DFT results

r²SCAN+rVV10 gives a-Se-S-As (14 at.% S and 10 at.% As, balance Se) (remark: a learned potential made the glass; its conductivities tend to be high) a Cahill-Pohl minimum thermal conductivity at 300 K of 0.24 W/(m K), a Cahill-Pohl minimum thermal conductivity at high temperature of 0.24 W/(m K), a longitudinal speed of sound of 2.04 km/s and a transverse speed of sound of 1.09 km/s.